HSEsol predicts that As substituting for S (site 3 of 4) in NbWS2Se2 (space group Cm) (1 in 8) has a near-Fermi-level density of states (DOS, window half-width ≈ 0.4 eV) of 0.302 states/eV per atom. r2SCAN+rVV10 predicts that Te_I (site 1 of 2) in sodium thallium bismuth iodide (NaTl2BiI6) (space group R3) (sublattice concentration 1/18) has a M_tot per cell of 1 μ_B and a maximum local spin moment of 0.442 μ_B. HSE06 predicts that titanium chromium carbide (Ti3CrC4) (space group R-3m) has a near-Fermi-level density of states (DOS, window half-width ≈ 0.4 eV) of 0.201 states/eV per atom, a spin polarisation of the electronic states near the Fermi level of 50.20 % and a maximum local spin moment of 2.176 μ_B. optB86b-vdW predicts that the Pd-Cu compound Pd7Cu2 (space group C2/m) has a near-Fermi-level density of states (DOS, window half-width ≈ 0.4 eV) of 1.301 states/eV per atom. r2SCAN+D3(BJ) predicts that a neutral Ga-on-Sb antisite in GaB4P4Sb (space group I-4) (40-atom cell, from the pure elements) has a formation energy of 1.67 eV. PBEsol gives the (100) surface of MoMn2B4 (space group Immm) (7.5 Å film) a surface energy γ of 3.46 J/m2. HSE06 predicts that the (11-20) surface of GaAl3As2Sb2 (space group P3m1) (8.3 Å film) has a valence band maximum below the vacuum level of 5.53 eV. r²SCAN predicts that strontium platinum copper germanide (Sr2PtCu3Ge4) (space group C222) has a near-Fermi-level density of states (DOS, window half-width ≈ 0.4 eV) of 0.411 states/eV per atom. r²SCAN predicts that Sn_Si in LaMo2Si2C (space group P4/mmm) (sublattice concentration 1/8) has a unit cell dimension a of 4.254 Å, a c-axis lattice parameter of 5.556 Å, a mean distance between the dopant and its 5 nearest neighbours of 2.725 Å and a ΔV/V (per-atom volumes) of 2.236 %. When V (bcc, Im-3m) is measured, the mean surface energy is 2.5 J/m². MEAM (force field) predicts that a (111)-oriented surface of V (space group Im-3m) (7.7 Å thick layer) has a surface energy γ of 2.70 J/m2. MACE-MPA-0 (machine-learned potential) predicts that a neutral In-on-Sc antisite (site 1 of 3) in YSc6InN8 (space group C2/m) (32-atom cell, from the pure elements) has a formation energy of 4.33 eV. optB88-vdW gives the Ru-Co-Cu-Al compound RuCoCu2Al6 (space group P3m1) a near-Fermi-level density of states (DOS, window half-width ≈ 0.4 eV) of 0.389 states/eV per atom.